Sr(HCO<sub>2</sub>)(OH) in P-1, triclinic; r2SCAN meta-GGA; ρ<sub>calc</sub> 2.62 g/cm^3; cohesion energy 4.91 eV per atom
hexacelsian (barium aluminosilicate) in P-3, trigonal; HSE06 hybrid DFT; computed minimum vertical gap between the valence and conduction bands 6.88 eV
Sc2RuRh5C in I4mm; r2SCAN meta-GGA; solar absorptance α<sub>s</sub> (flat surface) 40 %; plasmonic quality factor −ε<sub>1</sub>/ε<sub>2</sub> at 633 nm 0.00; R(633 nm) 46 %; visible light transmittance of a film 10 nm thick 24 %; polarization-dependent reflectance difference (633 nm) 0 points; avg. imaginary dielectric constant from band-to-band transitions (800–2500 nm) 42.4
CaSiF₆ (calcium hexafluorosilicate) in R3̄, rhombohedral; r2SCAN meta-GGA; electronic part of the relative permittivity (ε<sub>el</sub>) 1.88; min ω<sub>opt</sub>(Γ) 80 1/cm; ω<sub>max</sub>(Γ) with LO–TO splitting 847 1/cm
Sr<sub>2</sub>Rh<sub>3</sub>Pd in R-3m, rhombohedral; isotropic Eliashberg theory in r2SCAN; isotropic Eliashberg T<sub>c</sub> (r2SCAN) 1.2 K
ordered Hf<sub>0.75</sub>Zr<sub>0.25</sub>N in Pm-3m, cubic; linear response in PBEsol; electron-phonon mass enhancement parameter λ 0.68
Cs<sub>2</sub>LiF<sub>3</sub> in Cmcm, orthorhombic; r2SCAN meta-GGA; formation energy -2.91 eV per atom
BaSrSiSe<sub>4</sub> in P2<sub>1</sub>, monoclinic; HSE06 hybrid DFT; computed VBM–CBM gap 3.20 eV
Hg<sub>3</sub>Se<sub>2</sub>F<sub>2</sub> in I2<sub>1</sub>3, cubic; r2SCAN meta-GGA; cell volume per atom 21.5 Å³ per atom
Sb2Br3Cl3 in R3; PBE+D3; ρ<sub>calc</sub> 3.76 g/cm^3
lead hexathiohypodiphosphate (Pb<sub>2</sub>P<sub>2</sub>S<sub>6</sub>) in P2<sub>1</sub>/c, monoclinic; r2SCAN+rVV10; min ω<sub>opt</sub>(Γ) 34 1/cm; ω<sub>max</sub>(Γ) with LO–TO splitting 598 1/cm; smallest principal static dielectric constant 25.08
Sc<sub>2</sub>Fe<sub>3</sub>Si<sub>5</sub> in P4/mnc, tetragonal; r2SCAN meta-GGA; formation energy -0.55 eV per atom
barium hydride bromide (BaHBr) in P4/nmm, tetragonal; r2SCAN+rVV10; dn_avg/dP 17.10 10⁻³ per GPa; max. stress optical coefficient (SOC) 6.92 per TPa; maximum M<sub>2</sub> (longitudinal acoustic mode) 13.41 10⁻¹⁵ s³/kg; maximum n⁷p²/(ρv) for Brillouin scattering 210 10⁻⁹ m² s/kg
potassium bismuth sulfide (KBiS<sub>2</sub>) in R-3m, rhombohedral; r2SCAN meta-GGA; formation energy -0.93 eV per atom
B2 ScPt in Pm-3m, cubic, wavelength: 633, thickness: 10; PBE, for the best-conducting or the mean polarisation; lowest plasmon energy (best-conducting or mean polarization) 2.42 eV
rubidium tetraperoxoniobate (Rb<sub>3</sub>Nb(O<sub>2</sub>)<sub>4</sub>) in I-42m, tetragonal; r2SCAN meta-GGA; total magnetic moment per atom 0.00 Bohr magnetons per atom
CsAlAs<sub>2</sub>O<sub>7</sub> in P2<sub>1</sub>/c, monoclinic, gap: G0W0; the Bethe-Salpeter equation (on r2SCAN's bands); BSE-calculated electron–hole binding energy of the lowest-lying spin-singlet exciton 1.013 eV; energy separation from S<sub>1</sub> to the first bright excitonic state 338 meV; energy of the first non-dark singlet exciton relative to the lowest singlet 125 meV; exciton singlet–triplet splitting 358.9 meV
Y<sub>4</sub>S<sub>5</sub> in I4/m, tetragonal; r2SCAN meta-GGA; minimum plasma energy over polarizations 3.52 eV; solar absorptance α<sub>s</sub> (flat surface) 55 %; visible light transmittance of a film 200 nm thick 16 %
LuAlF<sub>6</sub> in R-3, rhombohedral; HSE06 hybrid DFT; computed minimum vertical gap between the valence and conduction bands 10.14 eV
KAg<sub>4</sub>As<sub>2</sub> in R-3m, rhombohedral; r2SCAN+rVV10; maximum plasma frequency over all directions 4.44 eV; plasma frequency anisotropy (ω<sub>p</sub>,max − ω<sub>p</sub>,min) 3.84 eV
La<sub>2</sub>PbSn<sub>2</sub> in P6<sub>3</sub>/mmc, hexagonal; a learned potential, which relaxed it where DFT didn't; relaxed volume (MLIP only) 32.00 Å³ per atom; E<sub>form</sub> (relaxed and evaluated with an ML potential) -0.606 eV per atom; ΔE<sub>hull</sub> from MLFF-only structural relaxation 205 meV per atom
Cu<sub>2</sub>ZnSiTe<sub>4</sub> in Pmn2<sub>1</sub>, orthorhombic; HSE06 with spin-orbit coupling; minimum direct gap minus fundamental gap from HSE06 with spin-orbit coupling 0.05 eV; HSE06 energy gap without minus with spin-orbit interaction 0.19 eV
MnF4 in P4332, temperature: 300; Boltzmann equation in r2SCAN+U (remark: without scattering by spins); r2SCAN+U direction-averaged lattice thermal conductivity κ<sub>L</sub> at 300 K 1.37 W/(m K); r2SCAN+U BTE phonon thermal conductivity κ<sub>ph</sub> in the direction of poorest heat conduction at 300 K 1.37 W/(m K)
KSeCN in P21/c; r2SCAN+rVV10; total magnetic moment per atom 0.00 Bohr magnetons per atom